compound	symmetry	functional	result
Ti3PtC2 (titanium platinum carbide)	P6_3/mmc	DFT (r2SCAN)	wavelength (dip in reflectance) 440 nm; reflectance (dip in reflectance) 42 %
Sc-Mg-Bi compound ScMg2Bi	P4/mmm	DFT (r2SCAN)	nearest neighbours (Mg–Mg) 3.13 Å; nearest neighbours (Sc–Bi) 3.13 Å
Ta-W compound TaW4	I4/m	DFT (r2SCAN)	absorption of a small sphere in water (400 to 700 nm) 12 μm²/μm³; absorption of a small sphere in water (700 to 1350 nm) 4.5 μm²/μm³
Ca-Zn-Al compound CaZnAl3	I4mm	DFT (r2SCAN)	bulk modulus 67 GPa
Ni-Rh-Pt compound NiRhPt2	I4/mmm	DFT (r2SCAN)	colour CIELAB (L*) 89; colour CIELAB (a*) -2; colour CIELAB (b*) 5; colour CIELAB (C*) 5
Ga2Ir2MnTi2Mg	P-4m2	DFT (r2SCAN)	nearest neighbours (Ti–Ir) 2.65 Å; nearest neighbours (Ti–Mn) 2.65 Å; nearest neighbours (Ir–Ga) 2.66 Å; nearest neighbours (Mn–Ga) 2.66 Å; nearest neighbours (Mg–Ga) 2.69 Å
NbK2Te3O12	R-3m	DFT (r2SCAN)	states at Fermi level with spin-orbit coupling 0.17 per eV per atom
InCrSn2Cl8	P-1	r²SCAN+U+rVV10	electrons per atom (filled shells, In 5s) 2.0; band centre from the valence band top (filled shells, In 5s) -1.76 eV; electrons per atom (filled shells, In 5p) 0.7; electrons per atom (filled shells, Cr 3d) 4.5; band centre from the valence band top (filled shells, Cr 3d) -2.83 eV; electrons per atom (filled shells, Sn 5s) 1.9
Ba2AlTaO6 (barium aluminum tantalum oxide)	R-3m	DFT (r2SCAN)	elastic constant (C11) 245 GPa; elastic constant (C12) 94.7 GPa; elastic constant (C13) 70.1 GPa; elastic constant (C33) 319 GPa; elastic constant (C44) 53.5 GPa; elastic constant (C14) 6.8 GPa
Nb2K3AsSe11	Cc	r²SCAN+rVV10	mean electron mass 1.50 electron masses
Li-Cd-In compound Li6CdIn	Amm2	DFT (r2SCAN)	permittivity at 633 nm (ε1) -10; permittivity at 633 nm (ε2) 13
La-Co-In compound La3CoIn	P6_3/mmc	DFT (r2SCAN)	quadrupole coupling size (Co) 49.3 MHz; highest NQR line (Co) 10.6 MHz; field gradient Vzz (In) -1.19 ×10²¹ V/m²; field gradient's asymmetry (In) 0.00; quadrupole coupling size (In) 22.3 MHz; highest NQR line (In) 3.72 MHz